First-principles data

## Ga2AlAs3 (space group P3m1), +3.6% biaxial strain in the (0001) plane
PET-OMat-S (machine-learned potential) results
remark: without LO-TO splitting
highest zone-center phonon frequency: 347 cm⁻¹

## ordered Cd$_{0.2}$Zn$_{0.8}$O (space group R3m, rhombohedral), biaxially strained by +1% in the (0001) plane
DFT-PBEsol results
remark: without LO-TO splitting
highest zone-center phonon frequency: 558 cm⁻¹

## h-BN (space group P6$_{3}$/mmc, hexagonal), under +1.2% shear between [11$\bar{2}$0] and [0001]
SCAN results
calculated band gap: 4.70 eV
measured: unstrained BN (h-BN, P63/mmc): band gap = 6.1 eV

## Ti$_{2}$Se (space group P6$_{3}$/mmc, hexagonal), in the Zr$_{2}$Se lattice
DFT-PBEsol results
density of states within about 0.2 eV of the Fermi level: 0.921 states/eV per atom

## ZrRuFeGe (space group F$\bar{4}$3m, cubic)
DFT-PBEsol results
remark: doubtful: the gap is so narrow that the bands may be crossed or inverted
calculated smallest direct gap: 0.085 eV

## Ca$_{2}$HfZr$_{3}$Ir$_{4}$ (space group C222, orthorhombic)
PET-OMAD-S (machine-learned potential) results
bulk modulus: 124 GPa

## SrMgPt$_{2}$Sn (space group I$\bar{4}$m2, tetragonal)
hybrid DFT (HSE06) results
calculated band gap: 0.00 eV

## quaternary Heusler CrFeCoGa (space group F-43m)
PET-OMat-S (machine-learned potential) results
shear modulus (Hill average): 69.78 GPa
Young's modulus (Hill average): 180.8 GPa
elastic constant C11: 194.2 GPa
elastic constant C12: 124.3 GPa
elastic constant C44: 110.5 GPa
Poisson's ratio (Hill average): 0.296

## HfTaSe$_{4}$ (space group C2/m, monoclinic)
HSE06+D3(BJ) results
calculated band gap: 0.00 eV

## MgCdZn$_{4}$O$_{6}$ (space group Pmm2, orthorhombic)
DFT (r2SCAN) results
remark: without LO-TO splitting
highest zone-center phonon frequency: 612 cm⁻¹

## BaNiSn3 (space group I4mm)
PET-OMat-S (machine-learned potential) results
remark: without LO-TO splitting
highest zone-center phonon frequency: 189 cm⁻¹

## InGa$_{2}$AlSb$_{2}$As$_{2}$ (space group Cm, monoclinic), uniaxially strained by -1% along [001]
hybrid DFT (HSE06) results
lowest optical phonon at the zone centre (negative if imaginary): 50.14 cm⁻¹

## Ru4PtAl5 (space group P4/mmm)
PET-OMat-S (machine-learned potential) results
remark: without LO-TO splitting
highest zone-center phonon frequency: 347 cm⁻¹

## Cs$_{2}$ZnO$_{2}$ (space group I4/mmm, tetragonal)
PET-OMat-S (machine-learned potential) results
volume: 28.5 Å³ per atom

## MgVCl$_{6}$ (space group R$\bar{3}$, rhombohedral)
r2SCAN+SOC results
net magnetic moment: 0.12 μB per atom

## Cu2AgAl3S6 (space group C2)
DFT (LDA) results
remark: doubtful: it includes the strain energy of another functional's geometry
formation energy: -0.87 eV per atom

## Pb$_{3}$Hg$_{2}$SSe$_{4}$ (space group R3m, rhombohedral)
PET-OMAD-S (machine-learned potential) results
volume: 33.3 Å³ per atom

## Hf$_{3}$Rh (space group Fm$\bar{3}$m, cubic), in the Nb$_{3}$Rh lattice
DFT-PBEsol results
density of states within about 0.2 eV of the Fermi level: 1.053 states/eV per atom
mean Fermi velocity: 4.407 10⁵ m/s
Drude plasma energy (mean over directions): 6.368 eV
resistivity times mean free path, ρλ (mean over directions): 6.317 10⁻¹⁶ Ω m²

## KCa$_{2}$InBr$_{6}$ (space group R3, rhombohedral)
hybrid DFT (HSE06) results
calculated band gap: 4.41 eV

## SrNiRuGe2 (space group I-4m2)
DFT-PBEsol results
resistivity times mean free path, ρλ (in the basal plane): 20.87 10⁻¹⁶ Ω m²
resistivity times mean free path, ρλ (along c): 16.15 10⁻¹⁶ Ω m²
Poisson's ratio (Hill average): 0.236
longitudinal speed of sound in a polycrystal: 4.787 km/s
transverse speed of sound in a polycrystal: 2.813 km/s
elastic Debye temperature: 354.4 K

## ScCu$_{2}$GaO$_{4}$ (space group P$\bar{3}$m1, trigonal)
DFT (r2SCAN) results
calculated smallest direct gap: 2.013 eV

## VSn$_{2}$S$_{6}$ (space group R$\bar{3}$, rhombohedral)
HSE06+D3(BJ) results
lowest optical phonon at the zone centre (negative if imaginary): -150.6 cm⁻¹

## MgScCo$_{3}$Ni (space group R3m, rhombohedral)
DFT (LDA) results
remark: doubtful: it includes the strain energy of another functional's geometry
formation energy: -0.26 eV per atom

## In$_{2}$SnPb (space group I$\bar{4}$m2, tetragonal), uniaxially strained by +1% along [010]
DFT (LDA) results
remark: doubtful
mean Fermi velocity: 10.09 10⁵ m/s